Simulation summary

LDA predicts that Ti2MoVN4 (P3m1) (remark: doubtful: it includes the strain energy of another functional's geometry) has a formation energy from the elements of -1.50 eV atom⁻¹.